First-principles data

We ran GGA-PBEsol on CaLiAs (I4/mmm) (remark: without LO-TO splitting) and found that its highest-frequency Γ mode without LO–TO splitting is 361 cm⁻¹.

When MoIr3 (P63/mmc) (+0.75% biaxial strain in the (0001) plane) is calculated with GGA-PBEsol (remark: without LO-TO splitting), the highest-frequency Γ mode without LO–TO splitting is 224 cm⁻¹.